DFT results

formula; case; method; remark; result
AlMe2(OiPr) adsorbed on GaN(0001), with OH on three in four of the top Ga atoms and H2O on the rest; coverage 0.95 per nm², intact; rev-vdW-DF2//r2SCAN+rVV10; "not checked against measurements; the slab has an unscreened polarization field; counts from the monomer, though the vapour can be largely dimers; the surface is metastable, as it has a lower form; at best metastable, as a reacted form is lower in r2SCAN+rVV10"; adsorption energy, negative when adsorption is favourable -1.87 eV
NbBr5 on the Si-terminated (10-12) surface of NbSi2 precovered with 6.5 Br/nm²; 1.53 nm² cell; r2SCAN+rVV10//rev-vdW-DF2; "the same calculation in rev-vdW-DF2 missed its lab check on clean surfaces; the surface itself rearranges"; surface binding energy of the adsorbate, E_b (negative if bound) -0.60 eV
Ta(NMe2)5 adsorbed on bare β-Si3N4(0001); coverage 0.67 per nm², intact; rev-vdW-DF2//r2SCAN+rVV10; "not checked against measurements; the surface is metastable, as it has a lower form; at best metastable, as a reacted form is lower in r2SCAN+rVV10"; adsorption energy, negative when adsorption is favourable -3.53 eV
MoBr4 adsorbed on the Mo(110) surface precovered with 10.7 × 10^14 O atoms/cm²; 1.12 nm² cell; optB88-vdW//rev-vdW-DF2; "the same calculation in rev-vdW-DF2 missed its lab check on clean surfaces; a bond is so stretched that an adsorbate may be little more than its pieces; the layer rearranges into a higher form than its reference, and a lower one may exist; it may split as it lands; the layer has a lower arrangement that the search missed"; surface binding energy of the adsorbate, E_b (negative if bound) -2.92 eV
CH2CCH2/NiSi2(111) (Si-terminated, Si precoverage 2.6 nm⁻²); 1.15 nm² cell; r2SCAN+rVV10//rev-vdW-DF2; "the same calculation in rev-vdW-DF2 missed its lab check on clean surfaces; the surface itself rearranges"; "surface binding energy of the adsorbate, E_b (negative if bound) -2.44 eV; change in adsorbate binding energy from the clean surface (positive = weakened, negative = strengthened) -0.12 eV"
SiH2Cl2 adsorbed on Si-terminated MnP-type RhSi(011) (axes b < a < c) precovered with 4.4 CH2CHCH2 per nm²; 1.58 nm² cell; rev-vdW-DF2; this method missed its lab check on clean surfaces; surface binding energy of the adsorbate, E_b (negative if bound) -0.37 eV
XeF2 adsorbed on Si(111), with one Cl on each top Si atom; coverage 0.87 per nm², intact; rev-vdW-DF2//r2SCAN+rVV10; "not checked against measurements; at best metastable, as a reacted form is lower in r2SCAN+rVV10"; adsorption energy, negative when adsorption is favourable -0.18 eV
Al(N(CH3)2)2(iPr-amd) adsorbed on Al-terminated NiAl(100); iPr-amd: N,N'-diisopropylacetamidinate; rev-vdW-DF2; this method missed its lab check; "surface binding energy of the adsorbate, E_b (negative if bound) -3.00 eV; formation energy taking Al(s), CH4(g), NH3(g) and H2(g) as the reference states 5.77 eV"
CH3OH adsorbed on CO-precovered Ru(0001) with 9.8 CO per nm²; 1.02 nm² cell; optB88-vdW//rev-vdW-DF2; the same calculation in rev-vdW-DF2 missed its lab check on clean surfaces; "surface binding energy of the adsorbate, E_b (negative if bound) -1.11 eV; change in adsorbate binding energy from the clean surface (positive = weakened, negative = strengthened) -0.33 eV"
SiH3CH3 adsorbed on Ni/Si-terminated NiSi(111) precovered with 1.9 (EtCp) per nm²; 1.54 nm² cell; optB88-vdW//rev-vdW-DF2; the same calculation in rev-vdW-DF2 missed its lab check on clean surfaces; surface binding energy of the adsorbate, E_b (negative if bound) -0.31 eV
CH3 adsorbed on Si-terminated tetragonal MoSi2(112) precovered with 3.6 (Cp) per nm²; 1.65 nm² cell; RPBE//rev-vdW-DF2; "the same calculation in rev-vdW-DF2 missed its lab check on clean surfaces; the search may have missed a lower arrangement of the layer"; surface binding energy of the adsorbate, E_b (negative if bound) -1.66 eV
SiH3Cl/Mo3Si(110) (Si termination, PF3 precoverage 3.7 nm⁻²); 1.35 nm² cell; RPBE//rev-vdW-DF2; "the same calculation in rev-vdW-DF2 missed its lab check on clean surfaces; the layer rearranges into a higher form than its reference, and a lower one may exist"; "surface binding energy of the adsorbate, E_b (negative if bound) 0.19 eV; change in adsorbate binding energy from the clean surface (positive = weakened, negative = strengthened) 1.09 eV"
Si2H6 adsorbed on bare In0.5Ga0.5As(110); coverage 0.69 per nm², intact; rev-vdW-DF2//r2SCAN+rVV10; "the same calculation in r2SCAN+rVV10 missed its lab check; the alloy is an ordered stand-in"; adsorption energy, negative when adsorption is favourable -0.50 eV
MoOBr adsorbed on Si-terminated Mo5Si3(110); -; optB88-vdW//rev-vdW-DF2; the same calculation in rev-vdW-DF2 missed its lab check; "surface binding energy of the adsorbate, E_b (negative if bound) -5.01 eV; formation energy taking Mo(s), HBr(g), H2O(g) and H2(g) as the reference states -1.90 eV"
HBr on OH/H-terminated AlN(10-10), one OH per top Al and one H per top N; coverage 1.08 per nm², intact; rev-vdW-DF2//r2SCAN+rVV10; "not checked against measurements; the surface is metastable, as it has a lower form; at best metastable, as a reacted form is lower in r2SCAN+rVV10"; adsorption energy, negative when adsorption is favourable -0.22 eV
GeH4 adsorbed on single-layer WS2 without a substrate; coverage 0.72 per nm², intact; HSE06-D3//r2SCAN+rVV10; not checked against measurements; adsorption energy, negative when adsorption is favourable -0.33 eV